Computed values

- Ba$_{2}$CuZrS$_{5}$ in Cmc2$_{1}$: r²SCAN+rVV10 band centre from the Fermi level (filled shells, S 3p) -2.36 eV
- KHg(CN)2Cl·H2O in Pnma: r²SCAN+rVV10 quadrupole coupling size (O) 9.19 MHz, highest NQR line (O) 2.51 MHz, field gradient Vzz (Cl) -3.45 ×10²¹ V/m², field gradient's asymmetry (Cl) 0.59, quadrupole coupling size (Cl) 6.81 MHz, highest NQR line (Cl) 3.60 MHz
- Hf5CrRu4 in Pmma: r2SCAN states at Fermi level with spin-orbit coupling 0.27 per eV per atom, cohesive energy with spin-orbit coupling 6.47 eV/atom
- ScTa$_{5}$C$_{4}$ in C2/m: r2SCAN volume 13.1 Å³ per atom
- In$_{2}$Ga$_{17}$ in R$\bar{3}$m: r2SCAN volume 19.4 Å³ per atom
- LiBiO$_{2}$ in P4/nmm: r²SCAN+rVV10 electron density of states mass 0.88 m_e, effective density of conduction states at 300 K 2.1e+19 per cm³, distance to the next conduction band 0.00 eV, hole mass 0.39 m_e, hole density of states mass 2.7 m_e, effective density of valence states at 300 K 1.1e+20 per cm³
- Ba$_{2}$CaAg$_{2}$ in P4/mbm: r2SCAN (remark: metallic, and in good metals electrons carry most of the heat) bulk over shear modulus 2.13, longitudinal sound speed 2.77 km/s, transverse sound speed 1.49 km/s, mean sound speed 1.66 km/s, Debye temperature 149 K, minimum lattice thermal conductivity 0.29 W/(m K)
- ZnSnO$_{2}$ in C2/m: r2SCAN electrons per atom (filled shells, O 2p) 5.2, band centre from the valence band top (filled shells, O 2p) -3.86 eV
- In$_{3}$CrS$_{6}$ in R3: r2SCAN elastic constant (C15) 5.3 GPa
- Sr3Mn2Cu2Sb4 in P-3m1: r²SCAN+rVV10 energy above hull 1 meV/atom, cohesive energy 3.68 eV/atom, density 5.61 g/cm³, formation energy with spin-orbit coupling -0.752 eV/atom
- Ba$_{2}$LuCrO$_{6}$ in Fm$\bar{3}$m: r²SCAN+U electrons per atom (filled shells, Cr 3d) 3.9, band centre from the valence band top (filled shells, Cr 3d) -3.71 eV, electrons per atom (filled shells, O 2p) 5.0, band centre from the valence band top (filled shells, O 2p) -2.32 eV
- MgCuAgAl in F$\bar{4}$3m: r2SCAN mean Bader basin volume (Mg) 5.5 Å³, mean Bader basin volume (Cu) 19.2 Å³, mean Bader basin volume (Ag) 24.2 Å³, mean Bader basin volume (Al) 12.6 Å³
- Y$_{2}$Mn$_{2}$Ni$_{15}$ in R$\bar{3}$m: r2SCAN magnetic moment 0.78 μB per atom
- Sc$_{2}$GeSb in Cmcm: r2SCAN electrons per atom (filled shells, Sb 5s) 1.6, band centre from the Fermi level (filled shells, Sb 5s) -9.49 eV, electrons per atom (filled shells, Sb 5p) 3.9, band centre from the Fermi level (filled shells, Sb 5p) -2.63 eV
- Hf5B6 in Cmmm: r2SCAN interband ε2 (0.5 eV) 34, interband ε2 (0.75 eV) 26, interband ε2 (1 eV) 25, interband ε2 (1.25 eV) 21, interband ε2 (1.5 eV) 14, interband ε2 (2 eV) 14
- Ca$_{7}$Ge$_{2}$NbN$_{9}$ in P2$_{1}$/m: r2SCAN elastic constant (C46) 11.3 GPa
- LaFeGeSi in P2$_{1}$/m: r2SCAN resistivity times mean free path along worst axis 50.2 ×10⁻¹⁶ Ω m²
- Nb$_{2}$WSe$_{2}$S$_{4}$ in Cm: r²SCAN+rVV10 net spin moment (with spin-orbit coupling) 0.27 μB per formula unit
- Y$_{2}$WCoSi$_{2}$C in Cm: r2SCAN mean Bader charge (Y) 1.71 e, mean Bader charge (W) 0.23 e, mean Bader charge (Co) -0.31 e, mean Bader charge (Si) -0.88 e, mean Bader charge (C) -1.59 e
- Cs$_{3}$Pu$_{4}$Br$_{12}$ in Im$\bar{3}$: r²SCAN+U quadrupole coupling size (Br) 74.5 MHz, highest NQR line (Br) 37.4 MHz
- La8NiCu2 in C2/m: r2SCAN interband ε2 (0.5 eV) 95, interband ε2 (0.75 eV) 67, interband ε2 (1 eV) 50, interband ε2 (1.25 eV) 42, interband ε2 (1.5 eV) 35, interband ε2 (2 eV) 24
- Ra$_{3}$MgTaNbO$_{9}$ in P3m1: r2SCAN calculated least direct gap 3.66 eV, calculated band gap with spin-orbit coupling 3.49 eV
- BaAu10Sn in Pmmm: r2SCAN interband ε2 (0.5 eV) 69, interband ε2 (0.75 eV) 49, interband ε2 (1 eV) 45, interband ε2 (1.25 eV) 33, interband ε2 (1.5 eV) 22, interband ε2 (2 eV) 13
- Zn$_{2}$PdCl$_{6}$ in C2/c: r²SCAN+rVV10 volume 23.6 Å³ per atom
- CeAg3Cl8 in R-3m, #166: HSE06 calculated band gap 0.00 eV
- HfPd$_{9}$Ga$_{2}$ in P4/mmm: r2SCAN unscreened plasma energy of free electrons 3.51 eV, least unscreened plasma energy over polarisations 3.04 eV, sunlight absorbed by an opaque piece 41 %, daylight through a 10 nm film 13 %, width of hyperbolic range 0.00 eV, mean interband ε2 from 800 to 2500 nm 36
- Ba3Mg4Ge4 in Immm: r2SCAN resistivity times mean free path along worst axis 996 ×10⁻¹⁶ Ω m²
- V$_{2}$FeRu in P4/mmm: r2SCAN resistivity times mean free path along worst axis 9.33 ×10⁻¹⁶ Ω m², spin polarisation of current 6 %
- VNiRhGa in F-43m: r2SCAN magnetic moment 0.59 μB per atom
- ScIrCuIn in F$\bar{4}$3m: r2SCAN states at the Fermi level 0.56 per eV per atom
- tetragonal NH$_{4}$I: r²SCAN+rVV10 quadrupole coupling size (H) 0.198 MHz, highest NQR line (H) 0.149 MHz, field gradient Vzz (I) -1.22 ×10²¹ V/m², field gradient's asymmetry (I) 0.00, quadrupole coupling size (I) 20.3 MHz, highest NQR line (I) 6.10 MHz
- Pd6Zn2As in P42/mnm: r2SCAN states at the Fermi level 0.38 per eV per atom